First-principles data

ordered Pb3Sn0.5Ge0.5I8, two-dimensional crystal / HSE06 hybrid DFT (remark: doubtful: it includes the strain energy of another functional's geometry) / mixing energy relative to isostructural Pb3SnI8 and Pb3GeI8 sheets: -1.283 meV per atom